Simulation summary

ordered Mg$_{0.2}$Zn$_{0.8}$O [C2/m, #12] (element: O) was studied in harmonic phonons in HSE06 (as a correction to r2SCAN's), where its one-dimensional root-mean-square displacement of oxygen at 0 K (HSE06) equals 0.0552 angstrom and its one-dimensional root-mean-square displacement of oxygen at 298 K (HSE06) equals 0.074 angstrom.